crystal, symmetry, system, method, remark, result
reaction Si3H8* → SiH3SiH2SiH2* + H* on Ru/Si-terminated CsCl-type RuSi(110) with 6.2 CO per nm² preadsorbed, -, 0.97 nm² cell, rev-vdW-DF2, this method missed its lab check on clean surfaces' barriers; it may split as it lands, reaction barrier measured from the adsorbed reactant 0.60 eV
ferroelectric orthorhombic HfO2, -, "titanium substitutional on hafnium paired with an oxygen-site vacancy, charge -2, spin 1, on the O site with 4 Hf at a mean 2.18 Å, about C1 symmetry, nucleus: Hf with 6 O at 2.06 to 2.22 Å, 3.21 Å from the atom with the most spin", PBEsol on HSE06 geometries, the electron may be partly the host's own, spin-up minus spin-down electron count in the atom's Voronoi cell 0.070 electrons
AsH3 on bare La2O3(0001) in its hexagonal polymorph, -, "coverage 0.83 per nm², intact", HSE06-D3//r2SCAN+rVV10, not checked against measurements, "adsorption energy, negative when adsorption is favourable -0.51 eV"
Si2N2O, Cmc21, "B on Si's site next to C on N's site, in its lowest form at each charge", DFT (r2SCAN), the supercell may bias an open shell's anisotropy; not checked against measurements, "slope of defect formation energy vs. (001) biaxial tensile strain, charge state -1, Fermi level at VBM 38 meV/%; dE^f/dε under [100] uniaxial tension, charge state -1, EF = EV 16 meV/%"
aqueous-phase scission of the germanium–oxygen bond in GeH(SiH3)2-OH (a molecular model for SiGe) by H3PO4, -, "3 further explicit waters, etchant at 1 mol/L, associative path", LC-ωPBE-D3(BJ)/SMD//B3LYP-D4, this method missed its lab check, Gibbs free energy barrier at 25 °C (largest rise from the reactants or any preceding minimum) 39.4 kJ/mol; per-bond log10 TST rate (rate in s⁻¹) for 1 M etchant at T = 25 °C 5.9
4H-SiC, -, "beryllium substitutional on silicon paired with a magnesium substitutional on silicon, in its lowest form at each charge", hybrid DFT (HSE06), the spin is unsure; not checked against measurements, "ΔEf (q = -2, EF = E_VBM) at a hydrostatic volume change ΔV/V0 = -1.5% 118 meV; ΔEf (q = -2, EF = E_VBM) at a hydrostatic volume change ΔV/V0 = +1.5% -129 meV; strain-induced shift in formation energy under -2% in-plane biaxial strain on (001), q = -2, EF = E_VBM -147 meV; formation energy at -1% strain under [100] uniaxial stress relative to the unstrained crystal, charge state -2, energetically most favourable orientation, Fermi level at the valence band maximum -262 meV; formation energy at +1% strain under [100] uniaxial stress relative to the unstrained crystal, charge state -2, energetically most favourable orientation, Fermi level at the valence band maximum -186 meV"
cubic Al2Pt, "Fm-3m, No. 225", "calcium substitutional on aluminum, rich limits set by the pure elements or spontaneous vacancies, ignoring other compounds", optB86b-vdW on r2SCAN geometries, not checked against measurements, "solution energy of Ca under Pt-rich conditions, relative to bulk Ca -0.35 eV; solution energy of Ca under Al-rich conditions, relative to bulk Ca 0.98 eV"
aqueous reaction Si(CH3)2(OSiH3)(C(CH3)3) + HF → SiF(CH3)2(C(CH3)3) + SiH3(OH), -, "undissociated molecules at 1 mol/L in pure water, no explicit solvent", LC-ωPBE-D3(BJ)/SMD//B3LYP-D4, checked against only a few measurements; the continuum hydrates HF too weakly, ΔG_rxn at 25 °C -32.7 kJ/mol